Formula  Symmetry  Method  ΔHf [eV per atom]
HfSiC2  No. 160  SevenNet-0 (machine-learned potential)  -0.2
ScPt2Zn2  No. 123  hybrid DFT (HSE06)  -0.8
CsNa2As  No. 59  DFT (r2SCAN)  -0.5
Ag2SbInTe4  C2  PET-OMat-S (machine-learned potential)  -0.1